- Mg₂ZnO₃ (P3̄m1, No. 164), -1.5% uniaxial strain along [0001]: PBEsol calculated smallest direct gap 3.222 eV
- Fe₃Co₅ (Pmm2, No. 25), +0.8% biaxial strain in the (010) plane: PBEsol (remark: doubtful) longest distance from Co to its first shell of neighbours 2.473 Å, strain normal to the (010) plane -0.238 %